Calculated properties

| crystal | space group | system | functional | remark | ionization energy [eV] |
|---|---|---|---|---|---|
| CaAg2SnS4 | I-42m | (1 0 0) face, film thickness 15.3 Å | r2SCAN | - | 5.86 |
| lithium metatitanate | C2/c | (0 1 0) face, film thickness 12.8 Å | PBEsol | - | 6.43 |
| cadmium germanium nitride | I-42d | (1 1 0) face, film thickness 5.2 Å | r²SCAN+D3(BJ) | - | 5.68 |
| ZrSnS2Se2 | Pmn21 | 2D form, 2 ML | HISS | doubtful | 6.95 |
| ordered BaCd0.5Zn0.5OS | P3m1 | (11-20) face, film thickness 4.1 Å | PBEsol+D3(BJ) | - | 4.06 |
| MgInVCl6 | P312 | (11-20) face, film thickness 9.5 Å | r²SCAN+rVV10 | - | 6.31 |
| La2AuP2O | C2/m | (1 1 0) face, film thickness 8.0 Å | vdW-DF-C09 | - | 2.93 |
| Na2CN2 | C2/m | (010) surface, 14.8 Å film | r²SCAN+rVV10 | - | 4.53 |